{"formula": "the gas-phase protolysis Ta(CH3O)(CH3)3Cl + CH3OH → Ta(CH3O)2(CH3)3 + HCl", "xc": "PW6B95-D3(BJ)//ωB97X-D3(BJ)", "remark": "the same calculation in ωB97M-V missed its lab check on transition metals' reaction enthalpies", "H(products) − H(reactants) at 298 K [kJ/mol]": 5.2}
{"formula": "gas-phase reaction of Ir(hfac)(CO)2 with SiH2Cl2 to give Ir(SiH2Cl)(hfac)Cl(CO)2", "case": "hfac: hexafluoroacetylacetonate", "xc": "PBE0-D3(BJ)//ωB97X-D3(BJ)", "remark": "the same calculation in ωB97M-V missed its lab check on transition metals' reaction enthalpies", "H(products) − H(reactants) at 298 K [kJ/mol]": -3.1}
{"formula": "gas-phase oxidative addition of SiH2Cl2 to Rh(CH2CHCH2)(CO)2 to form Rh(CH2CHCH2)(SiH2Cl)Cl(CO)2", "xc": "PBE0-D3(BJ)//ωB97X-D3(BJ)", "remark": "the same calculation in ωB97M-V missed its lab check on transition metals' reaction enthalpies; the path may end in a higher isomer of the product", "H(products) − H(reactants) at 298 K [kJ/mol]": 12.0}
{"formula": "the gas-phase ligand exchange MoOCl3 + SiH2Cl2 → MoH(O)Cl2 + SiHCl3", "xc": "PBE0-D3(BJ)//ωB97X-D3(BJ)", "remark": "not checked against measurements", "H(products) − H(reactants) at 298 K [kJ/mol]": -4.2}
{"formula": "the gas-phase insertion Ta(CH3)3Cl2 + SiHCl → Ta(SiHClCH3)(CH3)2Cl2", "xc": "CCSD(T)//ωB97X-D3(BJ)", "remark": "the same calculation in ωB97M-V missed its lab check on transition metals' reaction enthalpies", "H(products) − H(reactants) at 298 K [kJ/mol]": -204.3}
{"formula": "the gas-phase protolysis BCl2CH3 + HCl → BCl3 + CH4", "xc": "PW6B95-D3(BJ)//ωB97X-D3(BJ)", "H(products) − H(reactants) at 298 K [kJ/mol]": -64.6}
{"formula": "gas-phase reaction Pt(C5H4CH3)(CH3)3 + CH3SH → Pt(CH3S)(CH3)3 + C5H5CH3", "case": "MeCpH: 1-methylcyclopentadiene", "xc": "PW6B95-D3(BJ)//ωB97X-D3(BJ)", "remark": "the same calculation in ωB97M-V missed its lab check on transition metals' reaction enthalpies", "H(products) − H(reactants) at 298 K [kJ/mol]": 80.0}
{"formula": "gas-phase conversion of In(CH3)(OH)2 to In(OH)3 via protonolysis by H2O with release of CH4", "xc": "CCSD(T)//ωB97X-D3(BJ)", "H(products) − H(reactants) at 298 K [kJ/mol]": -31.2}
{"formula": "gas-phase protolysis Ru(CH2CHCH2)2(cod) + CH3OH → Ru(CH2CHCH2)(CH3O)(cod) + CH3CHCH2", "case": "cod: 1,5-cyclooctadiene", "xc": "PBE0-D3(BJ)//ωB97X-D3(BJ)", "remark": "the same calculation in ωB97M-V missed its lab check on transition metals' reaction enthalpies", "H(products) − H(reactants) at 298 K [kJ/mol]": 58.0}
{"formula": "gas-phase conversion of WOCl4 to WOBrCl3 via protonolysis by HBr with release of HCl", "xc": "PBE0-D3(BJ)//ωB97X-D3(BJ)", "remark": "the same calculation in ωB97M-V missed its lab check on transition metals' reaction enthalpies", "H(products) − H(reactants) at 298 K [kJ/mol]": -1.1}
{"formula": "the gas-phase protolysis Hf(CH3O)(OH)3 + H2O → Hf(OH)4 + CH3OH", "xc": "PBE0-D3(BJ)//ωB97X-D3(BJ)", "remark": "the same calculation in ωB97M-V missed its lab check on transition metals' reaction enthalpies", "H(products) − H(reactants) at 298 K [kJ/mol]": 9.6}
{"formula": "gas-phase ligand-exchange reaction In(C2H5)2(CH3) + Zn(C2H5)2 → In(C2H5)3 + Zn(C2H5)(CH3)", "xc": "r2SCAN-D4//ωB97X-D3(BJ)", "remark": "not checked against measurements", "H(products) − H(reactants) at 298 K [kJ/mol]": -4.0}